Simulation summary

Within one-shot HSE06 on r2SCAN+rVV10 orbitals and geometries, a freestanding (001)-oriented tetragonal HfO$_{2}$ (P42/nmc) thin film with a thickness of 6 cation layers (indices referred to a 3.6 × 3.6 × 5.2 Å cell, 2 O adsorbed as peroxide per 25 Å² surface cell on each side) (remark: not checked against measurements) is found to have a bulk energy of the parent phase with respect to monoclinic P21/c bulk of 155.5 meV per cation.